Computed values

adsorbate-free CoSi2(111) cut to expose an intact Si-Co-Si sandwich layer, surface Si atom (bonded to 3 Co and 3 Si, and to C of the adsorbate; level with the adsorbate-free surface's top heavy atom) beside reacted AlMeCl2 (split into AlCl2 (on Co) and CH3 (on Si)), adsorbate coverage of 0.91 per nm² / r2SCAN+rVV10 (remark: other products may be lower) / shortest bond length Si-Co 2.32 Å / longest bond length Si-Co 2.33 Å / shortest bond length Si-Si 2.58 Å / longest bond length Si-Si 2.60 Å / bond length Si-C (to the adsorbate) 1.89 Å